DFT results

- bare TiN(100) facet, reaction CCTBA → CO* + C11H10Co2O5* (dissociative adsorption), cell cross-section 1.16 nm² parallel to the surface: r2SCAN+rVV10 TS bond length of the Co–C bond that is cleaved 2.09 angstrom, minimum possible magnitude of the imaginary frequency at the saddle point 211 cm⁻¹